DFT results

We ran r2SCAN on r2SCAN+rVV10 geometries on a surface Al atom (bonded to 6 O; 3.1 Å below the surface's top heavy atom; one of 10 alike) of hydroxylated (1-102) surface of α-Al2O3 with OH coverages of 4.1 nm⁻² (terminal) and 4.1 nm⁻² (bridging) and found that its ground-state Bader charge of Al is 2.51 e, its net Bader charge of the core-ionized aluminum atom, core-hole charge included is 2.95 e and its range (max − min) of Al 2p3/2 shifts over like atoms in the initial-state approximation is 0.27 eV.
We ran r2SCAN on r2SCAN+rVV10 geometries on a surface Al atom (bonded to 3 N, and to C of the adsorbate; 0.1 Å above the adsorbate-free surface's top heavy atom; one of 2 alike) beside reacted GaMe3 (split into CH3Ga (on Al and N) and 2 × CH3 (on Al)) on clean (10-10)-oriented AlN surface (coverage = 1.08/nm2) (remark: other products may be lower) and found that its ground-state Bader charge of Al is 2.37 e and its net Bader charge of the core-ionized aluminum atom, core-hole charge included is 2.56 e.